Computed values

Formula & Symmetry & Theory & Mean distance from the Au site to its 5 nearest neighbours [Å] \\
\hline
indium gold antimonide (InAuSb$_{2}$) & C2/m, no. 12 & DFT-PBE & 2.953 \\